Calculated properties

fcc Au Σ9 (111)/(-1-15) [1-10] asymmetric tilt GB / DFT (PBEsol) (remark: the same calculation in r2SCAN missed its lab check; may depend on the cell's size) / GB energy: 0.429 J/m2